Computed values

According to r2SCAN+D3(BJ)-ATM, LiGaGeSeS3 (P1, #1) has a mean electron mass of 0.96 m_e. According to MN12-SX, 4H-carborundum (P63mc, #186) has a calculated band gap of 3.27 eV. Experimentally, it has a band gap of 3.23 eV (4H, approximate).